DFT results

CaHgIn2 (#63) was studied in anisotropic Eliashberg theory in PBEsol, where its critical temperature within the anisotropic Migdal–Eliashberg formalism equals 1.2 K. tetragonal H2Hf was studied in anisotropic Eliashberg theory in PBEsol, where its critical temperature within the anisotropic Migdal–Eliashberg formalism equals 0.0 K. Within anisotropic Eliashberg theory in PBEsol, CdZr (#123) is found to have a critical temperature within the anisotropic Migdal–Eliashberg formalism of 0.0 K. Within anisotropic Eliashberg theory in PBEsol, MoNNb (#129) is found to have a critical temperature within the anisotropic Migdal–Eliashberg formalism of 8.7 K. tetragonal AsGe was studied in anisotropic Eliashberg theory in PBEsol, where its critical temperature within the anisotropic Migdal–Eliashberg formalism equals 1.0 K. Ac2Cu (#164) was studied in anisotropic Eliashberg theory in PBEsol, where its critical temperature within the anisotropic Migdal–Eliashberg formalism equals 3.5 K. Ca2Ge2Bi (P4/mbm) was studied in anisotropic Eliashberg theory in PBEsol, where its critical temperature within the anisotropic Migdal–Eliashberg formalism equals 0.0 K. half-Heusler MgNiSb (F-43m) was studied in anisotropic Eliashberg theory in PBEsol, where its critical temperature within the anisotropic Migdal–Eliashberg formalism equals 0.0 K. La3Sc (Pm-3m) was studied in anisotropic Eliashberg theory in PBEsol, where its critical temperature within the anisotropic Migdal–Eliashberg formalism equals 5.3 K. SbZr2 (#139) was studied in anisotropic Eliashberg theory in PBEsol, where its critical temperature within the anisotropic Migdal–Eliashberg formalism equals 1.9 K. CLiSeY (#12) was studied in anisotropic Eliashberg theory in PBEsol, where its critical temperature within the anisotropic Migdal–Eliashberg formalism equals 6.6 K. Within anisotropic Eliashberg theory in PBEsol, Os2P2Sr (#139) is found to have a critical temperature within the anisotropic Migdal–Eliashberg formalism of 0.8 K. Within anisotropic Eliashberg theory in PBEsol, AlPtZr (#189) is found to have a critical temperature within the anisotropic Migdal–Eliashberg formalism of 2.8 K. Within anisotropic Eliashberg theory in PBEsol, Ti4RhC3 (R-3m) is found to have a critical temperature within the anisotropic Migdal–Eliashberg formalism of 0.0 K. PdPt4Cd4 (I4/mmm) was studied in anisotropic Eliashberg theory in PBEsol, where its critical temperature within the anisotropic Migdal–Eliashberg formalism equals 0.0 K. Within anisotropic Eliashberg theory in PBEsol, LiMgPtSi (#216) is found to have a critical temperature within the anisotropic Migdal–Eliashberg formalism of 1.1 K.